Simulation summary

With DFT (r2SCAN), we obtain for an additional Cl atom in a-Ta50N32O18 (in one cell, at the most stable site, with nearby atoms Ta 2.56, Ta 2.58, O 2.78, O 2.90, O 2.91, Ta 3.13 Å away) (remark: a most stable site has a host atom moved to another place, and a lower one may have been missed; a learned potential made the glass) a vibrational frequency ν_min of Cl (lowest of 3 modes, fixed host) of 142 cm-1, a frequency of the second-lowest of the three chlorine vibrational modes with the host held fixed of 224 cm-1 and a vibrational frequency ν_max of Cl (highest of 3 modes, fixed host) of 280 cm-1.